Computed values

HSE06@PBE gives a film with its surfaces parallel to the (0001) planes of lithium niobate (LiNbO3) (around 9 Å in thickness) a theoretical electronic band gap of 5.99 eV.

mBJ gives HfSnSiGeO8 in Imm2 a theoretical electronic band gap of 3.75 eV.

PET-OMAD-S (machine-learned potential) predicts that Nb6C5N in P-31m has a volume per atom of 10.9 Å³ per atom.

GGA-PBEsol predicts that a neutral Zr vacancy (site 1 of 2) in Zr4TiC5 in C2/m (30-atom cell) has an avg. 1NN radial relaxation around the defect (+ outward, − inward) of 0.102 Å and a maximum host-atom displacement of 0.168 Å.

PET-OMAD-S+D3(BJ) (machine-learned potential) predicts that Sb2STe2 in R3m has a min. optical phonon freq. at Γ (imag. as negative) of 57.00 cm^-1.

GGA-PBEsol predicts that FeCo4ZnO8 in R3m has a magnetization M of 0.29 μB/atom.

GGA-PBE gives silicon substituting for antimony (Si_Sb) in B1 yttrium antimonide (1 of 16 replaced) a DOS within ~0.4 eV of E_F of 0.188 states/eV per atom.

r²SCAN predicts that Ga2Al2P3As in Cm has a theoretical smallest direct gap of 1.986 eV.

GGA-PBE gives Pt2GeSi in P21/m a DOS within ~0.2 eV of E_F of 0.247 states/eV per atom.

AM05 gives CoCuSi2 (010) in Pmc2_1 (slab thickness = 5.6 Å) a DOS within ~0.2 eV of E_F of 0.632 states/eV per atom.

GGA-PBEsol gives the (010) surface of PtNiGe2 in Pmc21 (11.9 Å film) a DOS within ~0.2 eV of E_F of 0.512 states/eV per atom.

PET-OMAD-S (machine-learned potential) gives Al3As2Sb (010) in Imm2 (slab thickness = 18.8 Å) a surface energy per unit area of 0.79 J m⁻².

GGA-PBE gives Ru3IrO8 in Pmmm a DOS within ~0.4 eV of E_F of 0.608 states/eV per atom.

GGA-PBEsol gives α-calcium digermanide (10-10) (slab thickness = 3.5 Å) a vacuum work function of 4.25 eV.

r²SCAN gives IrPtSi2 in Pmn2_1 a lattice parameter along the a axis of 3.546 Å, a lattice constant b of 5.446 Å and a c of 6.048 Å.

GGA-PBEsol predicts that Ge2BiSbSe5 in Cm has a density ρ of 6.184 g/cc, an avg. NN distance r_NN of 2.659 Å, a lattice parameter along the a axis of 12.78 Å, a lattice constant b of 5.692 Å, a c of 9.019 Å and an angle between the a and c axes of the conventional cell of 134.5 degrees.

GGA-PBE gives cadmium substituting for aluminum (Cd_Al) in RhCuAl4 in I422 (1 of 16 replaced) a ΔE_sub of 0.79 eV.

SevenNet-l3i5 (machine-learned potential) predicts that MgCdHg3ZnTe6 in P1 has a volume per atom of 35.3 Å³ per atom.

HSE predicts that the (100) surface of Mg2SnSiN4 in I-4 (11.8 Å film) has a theoretical smallest direct gap of 0.582 eV.

GGA-PBEsol gives a neutral C-on-Al antisite in T2-MgAl2C2 in P-3m1 (30-atom cell) (remark: doubtful: the moment doesn't fit the electron count, so bands are partly filled on this k-mesh) a total spin magnetic moment of the cell of 0.876 μB and a highest spin magnetic moment among all atomic sites of 0.161 μB.

GGA-PBEsol predicts that iron substituting for rhodium (Fe_Rh) (12-fold site) in Rh3Si2 in P-3m1 (1 of 18 replaced) has a ΔE_sub of 1.17 eV.

GGA-PBEsol predicts that a neutral nitrogen vacancy defect (Vac_N) (next to 3 Si) in GeSi5N8 in I-4 (periodic cell with 28 atoms) has an avg. 1NN radial relaxation around the defect (+ outward, − inward) of -0.060 Å and a maximum host-atom displacement of 0.188 Å.

GGA-PBE predicts that hcp palladium (10-10) in P6_3/mmc (slab thickness = 9.4 Å) (remark: doubtful: the cells may differ in a second way, such as a distortion that only some of them made, so their differences needn't come from the stated change) has a DOS within ~0.2 eV of E_F of 1.726 states/eV per atom.

r2SCAN+rVV10 predicts that a film with its surfaces parallel to the (001) planes of copper (Cu) (around 14 Å in thickness) has a vacuum work function of 4.65 eV.